DFT results

ScPb2TaO6 in No. 87 / hybrid DFT (HSE06) / E_form -2.41 eV atom⁻¹
Cu3MnSe2S2 in No. 35 / DFT (PBEsol) / E_form -0.33 eV atom⁻¹
SbScO3 in No. 160 / MS2 (remark: doubtful: it includes the strain energy of another functional's geometry) / E_form -2.54 eV atom⁻¹
ordered In0.625Ga0.375S in No. 6 / SCAN (remark: doubtful: it includes the strain energy of another functional's geometry) / E_form -0.68 eV atom⁻¹
InGa3Al3P7 in No. 160 / DFT (LDA) / E_form -0.47 eV atom⁻¹
Mg3Pd4Cd2 in No. 164 / vdW-DF-cx (remark: doubtful: it includes the strain energy of another functional's geometry) / E_form -0.51 eV atom⁻¹
C18H10Cl2O2Te2 in P-1 / MACE-MPA-0+D3(BJ) (machine-learned potential) / E_form -0.13 eV atom⁻¹
Ta6NiAl in No. 200 / DFT (PBEsol) / E_form -0.07 eV atom⁻¹
Cu6NAsBi2 in No. 225 / DFT (PBEsol) / E_form 0.35 eV atom⁻¹
Y2Mn3CoSi4 in No. 115 / DFT (r2SCAN) (remark: doubtful) / E_form -0.67 eV atom⁻¹
Al2Zr2Se3S3 in Pm / DFT (LDA) (remark: doubtful: it includes the strain energy of another functional's geometry) / E_form -1.15 eV atom⁻¹
Zr3S2Se2Te2 in No. 156 / HSE06+D3(BJ) (remark: doubtful: it includes the strain energy of another functional's geometry) / E_form -1.25 eV atom⁻¹
K3TaSeTe3 in No. 8, Cm order with 44% unlike pairs / DFT (PBEsol) / E_form -0.80 eV atom⁻¹
Ce2PdPt5Al4 in No. 65 / DFT (r2SCAN) (remark: doubtful) / E_form -1.09 eV atom⁻¹
LuTeF in Cmcm / PBEsol+D3 (remark: doubtful: it includes the strain energy of another functional's geometry) / E_form -2.48 eV atom⁻¹
In5NSb4 in No. 65 / PET-OMAD-S (machine-learned potential) / E_form 0.22 eV atom⁻¹
FeCoPtNi in No. 47 / rMS-RPBEl (remark: doubtful: it includes the strain energy of another functional's geometry) / E_form -0.23 eV atom⁻¹
MgSc2Rh in P4/mmm / hybrid DFT (HSE06) / E_form -0.65 eV atom⁻¹
HgIn4Sb4Te in R3m / DFT (LDA) (remark: doubtful: it includes the strain energy of another functional's geometry) / E_form -0.09 eV atom⁻¹
IrSn in R-3m / WC (remark: doubtful: it includes the strain energy of another functional's geometry) / E_form 0.07 eV atom⁻¹
semseyite (Pb9Sb8S21) / hybrid DFT (HSE06) / E_form -0.43 eV atom⁻¹
ScC2 in No. 15 / PET-OMat-S (machine-learned potential) / E_form -0.21 eV atom⁻¹
Fe3Ni in P4/mmm / MS0 / E_form -0.03 eV atom⁻¹
ordered Mg0.25Hg0.75S in No. 160 / DFT (PBEsol) / E_form -0.48 eV atom⁻¹